DFT results

r2SCAN predicts that K3Gd(BH4)6 in P21/c has a C46 of 0.4 GPa.

r2SCAN predicts that Rh<sub>3</sub>SiB in P2<sub>1</sub>/m has a C11 of 283 GPa, a C12 of 187 GPa, a C13 of 247 GPa, a C22 of 307 GPa, a C23 of 208 GPa and a C33 of 314 GPa.